Simulation summary

| Crystal | Space group | Functional | Onset of direct absorption at 1 per μm [eV] | Calculated onset above band gap [eV] | Onset of direct absorption at 10 per μm [eV] | Direct absorption at 589 nm [per μm] | Efficiency of an ideal solar cell 0.5 μm thick by direct absorption [%] |
|---|---|---|---|---|---|---|---|
| PdNiAg2F6 | P-1, no. 2 | r2SCAN+U shifted to the HSE06 gap | 3.12 | 0.14 | 3.98 | 0.00 | 3.3 |
| Nb4Ti2Ba7O21 | R-3m, no. 166 | r2SCAN shifted to the HSE06 gap | 4.42 | 0.39 | 4.83 | 0.00 | 0.0 |
| Ba9La3Mg5Nb7O36 | Pmm2 | r2SCAN shifted to the HSE06 gap | 4.43 | 0.47 | 4.95 | 0.00 | 0.0 |
| Sn3Ti7O20 | Cmmm, no. 65 | r2SCAN shifted to the HSE06 gap | 4.02 | 0.72 | 4.44 | 0.00 | 0.2 |
| titanium azide trichloride (Ti(N3)Cl3) | P-1, no. 2 | r2SCAN+rVV10 shifted to the HSE06 gap | 3.62 | 0.06 | 3.72 | 0.00 | 0.8 |
| K3Mo4O13F·3H2O | P-1, no. 2 | r2SCAN shifted to the HSE06 gap | 4.76 | 0.01 | 4.79 | 0.00 | 0.0 |
| C6H3B3F9K3 | P-1 | r2SCAN+rVV10 shifted to the HSE06 gap | 5.78 | 0.01 | 5.78 | 0.00 | 0.0 |
| C24H22CuN4O8 | P-1, no. 2 | r2SCAN+rVV10 shifted to the HSE06 gap | 4.96 | 1.03 | 5.57 | 0.00 | 0.0 |
| Mo2GaRbO8 | P-3m1, no. 164 | r2SCAN shifted to the HSE06 gap | 5.76 | 0.22 | 5.83 | 0.00 | 0.0 |
| C34H24Cl2O6 | P-1 | r2SCAN+rVV10 shifted to the HSE06 gap | 3.38 | 0.05 | 3.39 | 0.00 | 1.8 |
| ThTlLiCl6 | P-31c, no. 163 | r2SCAN+rVV10 shifted to the HSE06 gap | 5.62 | 0.41 | 5.87 | 0.00 | 0.0 |
| C5H13NO | P2_1/c, no. 14 | r2SCAN+rVV10 shifted to the HSE06 gap | 6.63 | 0.07 | 8.57 | 0.00 | 0.0 |